Compound; Symmetry; Case; Method; Remark; Result
IrLiCs2C6N6; Fm-3m, #225; -; mBJ; -; directional harmonic mean hole mass ⟨1/mh*⟩⁻¹ 2.352 m_0
ordered In0.5Ga0.5P; P3m1, #156; under 6 GPa pressure; PBE; -; directional harmonic mean hole mass ⟨1/mh*⟩⁻¹ 0.241 m_0
Sn3ZrS8; R-3m, #166; uniaxial strain ∥ [0001]: -2%; RPBE; doubtful; directional harmonic mean hole mass ⟨1/mh*⟩⁻¹ 0.484 m_0
ordered Sn0.5Si0.5O2; F222, #22; -; PBE; doubtful; directional harmonic mean hole mass ⟨1/mh*⟩⁻¹ 2.851 m_0
Zn3N2O8; P21/c, #14; -; revPBE+D3(BJ); -; directional harmonic mean hole mass ⟨1/mh*⟩⁻¹ 1.985 m_0
CSi3O8; P3m1, #156; -; AM05; doubtful; directional harmonic mean hole mass ⟨1/mh*⟩⁻¹ 1.299 m_0
NbScO4; Cmmm, #65; -; PBE; -; directional harmonic mean hole mass ⟨1/mh*⟩⁻¹ 2.193 m_0
HfFe2SrO6; R3, #146; +3% biaxial strain parallel to (0001); PBE; -; "directional harmonic mean hole mass ⟨1/mh*⟩⁻¹ 2.998 m_0; largest local spin magnetic moment μ_spin 3.753 μ_B; elastic strain energy 18.28 meV per atom; mean in-plane normal stress in the tension-positive convention 8.044 GPa"